Within DFT-r2SCAN, the TaNi2Ru(2 2 1) surface (space group P4/mmm, tetragonal) is found to have an E_vac − EF of 4.61 eV.

TiV3 (space group P4/nmm, tetragonal) was studied in DFT-r2SCAN, where its ρ equals 5.66 g cm⁻³, its energy above the lowest-energy combination of other phases equals 25 meV per atom, its cohesive energy equals 4.66 eV/atom and its DOS at EF equals 1.22 per eV per atom.

Within r²SCAN+rVV10, AlTa2O6 (space group P4_2/mnm, tetragonal) is found to have a calculated electronic band gap of 0.71 eV.

CuC2H4SI (space group P-1, triclinic) was studied in DD-r²SCANH with spin-orbit coupling, where its calculated electronic band gap equals 4.84 eV.

Within r²SCAN+rVV10, BiCoSb14Te24 (space group Cm, monoclinic) (remark: the magnetic order is undecided) is found to have a magnetic moment of 0.08 μ_B/atom.

Within r²SCAN+U, LiNi3AlO5 (space group Cm) is found to have a K0 of 190 GPa.

Within the study of doping limits (r²SCAN, against HSE06's band edges), Nowotny–Juza lithium zinc phosphide is found to have an upper limit of the Fermi level under n-type doping, measured down from the CBM of 0.66 eV and a p-type doping limit above the VBM of -0.29 eV.

Within r²SCAN+rVV10, UHf4C5 (space group R-3m, rhombohedral) is found to have a ρ of 12.97 g cm⁻³, an energy above the lowest-energy combination of other phases of 10 meV per atom, a cohesive energy of 8.07 eV/atom and a DOS at EF of 0.24 per eV per atom.